First-principles data

With transition-state theory on rev-vdW-DF2//r2SCAN+rVV10 (no better than guessing on published processes), we obtain for the initial uptake of MoCl5 after the inhibitor bis(dimethylamino)dimethylsilane (100 Pa; a full layer wherever it stays) on disordered RuO2 layer on Ru(0001), with 3.8 OH per nm² (a model of ruthenium's native oxide) versus amorphous SiO2 with 4.1 OH per nm² (under 10 Pa of precursor) (remark: this method missed its lab check on sticking probabilities; first steps on ideal surfaces, not a film's selectivity; one patch of a glass that a learned potential made; the limits are for a further step that takes 1 s or no time; the slab has a lower form; this approach missed its lab check on selectivity; uptake on oxidised Ru is rough) a lower-bound estimate of the decadic logarithm of the uptake-rate ratio of oxidised Ru to SiO₂ at 250 °C of 4.4 and an upper estimate of the log10 relative uptake rate, surface-oxidized Ru versus SiO₂, at 250 °C of 9.2.